Computed values

We ran r²SCAN+rVV10 on a surface O atom (bonded to 2 Al, and to In of the adsorbate; 2.2 Å below the adsorbate-free surface's top heavy atom) beside the adsorbed product of the step O-H* + InMe3 → O-InMe2* + CH4 on amorphous Al<sub>2</sub>O<sub>3</sub> surface at a coverage of 7.2 OH per nm² (adsorbed at a surface density of 0.90 × 10¹⁴ per cm²) (remark: one small patch, and a learned potential made the glass; the surface is metastable, as it has a lower form; the product may have lower forms) and found that its smallest bonded O–Al distance is 1.78 Å, its longest O-Al bond distance is 1.84 Å and its O–In bond length to the adsorbate is 2.23 Å.